At the PET-MAD-S 1.6 (machine-learned potential) level, Li$_{3}$AgAuF$_{5}$ (Imm2) (remark: doubtful: the cell and its end members may not have kept one structure) shows an energy of mixing from Li3Ag2F5 and Li3Au2F5 in the Immm structure of 18.66 meV/atom.